1. Cs₂PdSb₂ [Cmcm, orthorhombic]: hybrid DFT (HSE06) computed band gap 1.25 eV
2. LiN₄PSiZn [Pc, monoclinic]: r²SCAN+rVV10 net magnetic moment 0.00 μB per atom
3. Cl₆GaIn₂Sc [Fm-3m, cubic]: r²SCAN+rVV10 volume 28.7 Å³ per atom
4. Mg₂N₃Nb [P-1, triclinic]: r²SCAN, of the electrons alone, at long wavelengths refractive index 2.811, birefringence 0.461
5. Bi₂Rb [Fd-3m, cubic]: isotropic Eliashberg theory in PBEsol superconducting temperature by isotropic Eliashberg theory 3.4 K [lab value: superconducting temperature = 4.25 K]
6. LaLiO₂ [P4/mmm, tetragonal]: r²SCAN+U volume 12.9 Å³ per atom
7. CGa₂Ni₆ [Fm-3m, cubic]: DFT (r2SCAN) net magnetic moment 0.00 μB per atom
8. CdPtSn [Pnma, orthorhombic]: DFT (r2SCAN) net magnetic moment 0.00 μB per atom
9. B₂Ir₃Sm [P6/mmm, hexagonal]: DFT (r2SCAN) volume 13.6 Å³ per atom
10. BaPd₂Sn [P6₃/mmc, hexagonal]: DFT (PBEsol) resistivity at 300 K 16.3 μΩ cm
11. B₂LaN₃ [Cmc2₁, orthorhombic]: DFT (r2SCAN) formation energy -1.47 eV per atom
12. AgMoNbO₆ [Ima2, orthorhombic]: hybrid DFT (HSE06) computed least direct gap 3.72 eV
13. NiAs-type zirconium monotelluride: r²SCAN+rVV10 formation energy -0.98 eV per atom
14. HfSe [P-6m2, hexagonal]: DFT (PBE) net magnetic moment 0.00 μB per atom
15. Bi₂Cl₃NaO₂ [I4/mmm, tetragonal]: hybrid DFT (HSE06) computed least direct gap 3.08 eV
16. ClRhTe [C2/m, monoclinic]: derived from perturbation theory for the dielectric response (r²SCAN) difference between the two largest principal indices 0.196
17. CoSi₃Sr [I4mm, tetragonal], compare: mixture: RPBE band gap in RPBE 0.00 eV
18. CrIS [Pmmn, orthorhombic]: r²SCAN+rVV10, averaged at 300 K mean hole mass 1.52 mₑ
19. thallous arsenate [Imm2, orthorhombic]: hybrid DFT (HSE06) computed band gap 3.34 eV
20. ClLuTe [P2₁/m, monoclinic]: DFT (PBE) density 5.01 g/cm³, energy above competing phases 75 meV/atom, cohesive energy 4.34 eV/atom
21. B₃Ca₃LaO₉ [Amm2, orthorhombic]: DFT (r2SCAN) volume 12.7 Å³ per atom
22. AgCuLu₂Se₄ [P3m1, trigonal]: DFT (r2SCAN) mean electron effective mass 0.72 electron masses
23. Ni₂O₆ScY [R3, rhombohedral]: hybrid DFT (HSE06) net magnetic moment 0.00 μB per atom
24. F₅NaTi [C2/c, monoclinic]: DFT (r2SCAN) net magnetic moment 0.00 μB per atom